{"compound": "gas-phase reaction HfCpCl3 + Si(OH)(OSiH3)3 → Hf(OSi(OSiH3)3)CpCl2 + HCl", "system": "second reactant: a molecular model of a lone silanol; surface modeled: silica", "method": "r²SCAN-D4//ωB97X-D3(BJ)", "remark": "not checked against measurements; the saddle lies below the separated products", "enthalpic barrier at 298 K from infinitely separated reactants along the singlet reaction path [kJ/mol]": -11.7}